Computed values

Calculations on KY2S3 (No. 164) with r²SCAN yield a minimum principal-axis plasma energy ħω_p,min of 0.70 eV, an Ep,mid/Ep,max of the three principal plasma energies of 1, a solar absorptance αs (flat surface) of 64 %, a visible light transmittance of a film 10 nm thick of 87 %, a plasmonic figure of merit −ε′/ε″ at 633 nm of 0.33 and a reflectance at 633 nm of 29 %.

With r²SCAN, we obtain for Ca2Y2TeSe3 (No. 139) a minimum principal-axis plasma energy ħω_p,min of 4.16 eV, an Ep,mid/Ep,max of the three principal plasma energies of 1, a solar absorptance αs (flat surface) of 56 %, a visible light transmittance of a film 10 nm thick of 90 %, a plasmonic figure of merit −ε′/ε″ at 633 nm of 0.00 and a reflectance at 633 nm of 16 %.

Calculations on Cs3Ge (No. 5) (wavelength: 555, thickness: 200) with r²SCAN yield a minimum principal-axis plasma energy ħω_p,min of 1.25 eV, an Ep,mid/Ep,max of the three principal plasma energies of 0.98, an optical transmission window width above the lowest-energy plasmon of 0.00 eV, a reflectance at 555 nm of 12 %, a plasmonic figure of merit −ε′/ε″ at 555 nm of 0.00 and a CIELAB lightness of 43.

Calculations on LaNiO3 (R-3c) (wavelength: 555, thickness: 200) with PBEsol yield a minimum principal-axis plasma energy ħω_p,min of 3.63 eV, an Ep,mid/Ep,max of the three principal plasma energies of 1, a reflectance at 555 nm of 35 %, a plasmonic figure of merit −ε′/ε″ at 555 nm of 0.29, a CIELAB lightness of 64 and a CIE a* of 2.

With r²SCAN, we obtain for KCa3N12 (No. 191) (wavelength: 633, thickness: 10) a minimum principal-axis plasma energy ħω_p,min of 2.10 eV, an Ep,mid/Ep,max of the three principal plasma energies of 1, a reflectance at 633 nm of 38 %, a plasmonic figure of merit −ε′/ε″ at 633 nm of 0.53, a CIELAB lightness of 74 and a CIE a* of -6.

Calculations on TiFe (Pm-3m) (wavelength: 633, thickness: 10) with r²SCAN yield a minimum principal-axis plasma energy ħω_p,min of 3.70 eV, an Ep,mid/Ep,max of the three principal plasma energies of 1, a reflectance at 633 nm of 59 %, a plasmonic figure of merit −ε′/ε″ at 633 nm of 0.00, a CIELAB lightness of 81 and a CIE a* of 1.

Calculations on Nb2WO6 (P42/mnm) with r²SCAN yield a minimum principal-axis plasma energy ħω_p,min of 3.50 eV, an Ep,mid/Ep,max of the three principal plasma energies of 0.75, a solar absorptance αs (flat surface) of 49 %, a visible light transmittance of a film 10 nm thick of 69 %, a plasmonic figure of merit −ε′/ε″ at 633 nm of 0.79 and a reflectance at 633 nm of 43 %.

Calculations on CsBa7Ta4Nb4O24 (No. 99) with r²SCAN yield a minimum principal-axis plasma energy ħω_p,min of 3.48 eV, an Ep,mid/Ep,max of the three principal plasma energies of 1, a solar absorptance αs (flat surface) of 44 %, a visible light transmittance of a film 10 nm thick of 97 %, a plasmonic figure of merit −ε′/ε″ at 633 nm of 1.91 and a reflectance at 633 nm of 62 %.

Calculations on Ba5Bi6O18 (No. 160) with r²SCAN yield a minimum principal-axis plasma energy ħω_p,min of 0.08 eV, an Ep,mid/Ep,max of the three principal plasma energies of 1, a solar absorptance αs (flat surface) of 71 %, a visible light transmittance of a film 10 nm thick of 81 %, a plasmonic figure of merit −ε′/ε″ at 633 nm of 0.00 and a reflectance at 633 nm of 11 %.

Calculations on BaMn2Te6 (No. 139) with r²SCAN+rVV10 yield a minimum principal-axis plasma energy ħω_p,min of 0.05 eV, an Ep,mid/Ep,max of the three principal plasma energies of 1, a solar absorptance αs (flat surface) of 42 %, a visible light transmittance of a film 10 nm thick of 82 %, a plasmonic figure of merit −ε′/ε″ at 633 nm of 1.74 and a reflectance at 633 nm of 65 %.

With r²SCAN+rVV10, we obtain for TmS (Fm-3m) a minimum principal-axis plasma energy ħω_p,min of 7.37 eV, an Ep,mid/Ep,max of the three principal plasma energies of 1, a solar absorptance αs (flat surface) of 17 %, a visible light transmittance of a film 10 nm thick of 73 %, a plasmonic figure of merit −ε′/ε″ at 1064 nm of 7.29 and a reflectance at 1064 nm of 96 %.

With r²SCAN, we obtain for 1T-TaSe2 (wavelength: 633, thickness: 10) a minimum principal-axis plasma energy ħω_p,min of 3.09 eV, an Ep,mid/Ep,max of the three principal plasma energies of 1, a reflectance at 633 nm of 50 %, a plasmonic figure of merit −ε′/ε″ at 633 nm of 0.34, a CIELAB lightness of 70 and a CIE a* of 4.

With r²SCAN, we obtain for LiCuMn5Te8 (No. 156) (wavelength: 633, thickness: 10) a minimum principal-axis plasma energy ħω_p,min of 1.21 eV, an Ep,mid/Ep,max of the three principal plasma energies of 1, a reflectance at 633 nm of 27 %, a plasmonic figure of merit −ε′/ε″ at 633 nm of 0.00, a CIELAB lightness of 60 and a CIE a* of 0.00.

With r²SCAN, we obtain for Ge2S3 (No. 194) a minimum principal-axis plasma energy ħω_p,min of 2.02 eV, an Ep,mid/Ep,max of the three principal plasma energies of 1, a solar absorptance αs (flat surface) of 62 %, a plasmonic figure of merit −ε′/ε″ at 1550 nm of 1.91, a reflectance at 1550 nm of 71 % and a variation of reflectance R with polarisation at 1550 nm of 59 points.

Calculations on Co3GeSi5 (No. 156) (wavelength: 555, thickness: 10) with PBEsol yield a minimum principal-axis plasma energy ħω_p,min of 5.55 eV, an Ep,mid/Ep,max of the three principal plasma energies of 1, a reflectance at 555 nm of 34 %, a plasmonic figure of merit −ε′/ε″ at 555 nm of 0.00, a CIELAB lightness of 65 and a CIE a* of -1.

Calculations on Ti7O9N2 (No. 12) (wavelength: 555, thickness: 200) with r²SCAN yield a minimum principal-axis plasma energy ħω_p,min of 1.12 eV, an Ep,mid/Ep,max of the three principal plasma energies of 0.30, an optical transmission window width above the lowest-energy plasmon of 0.00 eV, a reflectance at 555 nm of 10 %, a plasmonic figure of merit −ε′/ε″ at 555 nm of 0.00 and a CIELAB lightness of 41.

Calculations on Tb7P2S6 (No. 225) with r²SCAN yield a minimum principal-axis plasma energy ħω_p,min of 4.32 eV, an Ep,mid/Ep,max of the three principal plasma energies of 1, a solar absorptance αs (flat surface) of 55 %, a visible light transmittance of a film 200 nm thick of 24 %, a plasmonic figure of merit −ε′/ε″ at 555 nm of 0.00 and a reflectance at 555 nm of 10 %.

With PBEsol, we obtain for Ca2Th4P5 (No. 164) (wavelength: 555, thickness: 200) a minimum principal-axis plasma energy ħω_p,min of 1.55 eV, an Ep,mid/Ep,max of the three principal plasma energies of 1, an optical transmission window width above the lowest-energy plasmon of 0.00 eV, a reflectance at 555 nm of 28 %, a plasmonic figure of merit −ε′/ε″ at 555 nm of 0.00 and a CIELAB lightness of 60.

With r²SCAN, we obtain for Cu3ZnS8 (R-3) a minimum principal-axis plasma energy ħω_p,min of 3.32 eV, an Ep,mid/Ep,max of the three principal plasma energies of 1, a solar absorptance αs (flat surface) of 60 %, a visible light transmittance of a film 10 nm thick of 82 %, a plasmonic figure of merit −ε′/ε″ at 633 nm of 0.00 and a reflectance at 633 nm of 9 %.

Calculations on LiMg4Pd4GeSb3 (No. 25) with r²SCAN+rVV10 yield a minimum principal-axis plasma energy ħω_p,min of 3.64 eV, an Ep,mid/Ep,max of the three principal plasma energies of 0.75, a solar absorptance αs (flat surface) of 38 %, a visible light transmittance of a film 10 nm thick of 80 %, a plasmonic figure of merit −ε′/ε″ at 633 nm of 1.20 and a reflectance at 633 nm of 55 %.

With r²SCAN, we obtain for Nd14Cu2P6S7 (R-3m) a minimum principal-axis plasma energy ħω_p,min of 2.67 eV, an Ep,mid/Ep,max of the three principal plasma energies of 1, a solar absorptance αs (flat surface) of 51 %, a visible light transmittance of a film 10 nm thick of 75 %, a plasmonic figure of merit −ε′/ε″ at 633 nm of 0.00 and a reflectance at 633 nm of 8 %.

With r²SCAN+rVV10, we obtain for Ba2BiF2 (I4/mmm) a minimum principal-axis plasma energy ħω_p,min of 0.04 eV, an Ep,mid/Ep,max of the three principal plasma energies of 1, a solar absorptance αs (flat surface) of 52 %, a visible light transmittance of a film 10 nm thick of 97 %, a plasmonic figure of merit −ε′/ε″ at 633 nm of 0.00 and a reflectance at 633 nm of 57 %.

With r²SCAN, we obtain for AuBe2 (Fd-3m) (wavelength: 633, thickness: 10) a minimum principal-axis plasma energy ħω_p,min of 6.22 eV, an Ep,mid/Ep,max of the three principal plasma energies of 1, a reflectance at 633 nm of 49 %, a plasmonic figure of merit −ε′/ε″ at 633 nm of 0.13, a CIELAB lightness of 71 and a CIE a* of 5.

Calculations on Ba3LaZr2Ti2N8 (No. 12) with r²SCAN+rVV10 yield a minimum principal-axis plasma energy ħω_p,min of 1.82 eV, an Ep,mid/Ep,max of the three principal plasma energies of 0.96, a solar absorptance αs (flat surface) of 75 %, a visible light transmittance of a film 10 nm thick of 79 %, a plasmonic figure of merit −ε′/ε″ at 1550 nm of 1.08 and a reflectance at 1550 nm of 52 %.